compound & symmetry & system & theory & remark & result \\
\hline
LaY3Si4 & Cm, monoclinic & - & HSE06 hybrid DFT & - & theoretical energy gap 0.00 eV \\
Ru & R-3m & neutral H interstitial, 36-atom cell & r2SCAN meta-GGA & - & max. displacement of host atoms 0.062 Å \\
Bi2Sb4Se3Te6 & P3m1 & Ti substituting for Bi (next to 6 Te), 1 in 6 & HSE06+D3(BJ) & - & theoretical E_gap (HOMO-LUMO) 0.152 eV; net spin magnetization integrated over the cell 1 μ_B; largest local magnetic moment (spin contribution) 0.956 μ_B; theoretical widest gap in the density of states around E_F 0.290 eV \\
FeCo5Zn2 & I4/mmm & (100) surface, 5.9 Å film & HSE06 hybrid DFT & doubtful: the cells may be in different spin or electronic states, so their differences needn't come from the stated change & DOS within ~0.2 eV of E_F 0.225 states/eV per atom; spin polarization near the Fermi level 34.40 %; largest local magnetic moment (spin contribution) 3.309 μ_B \\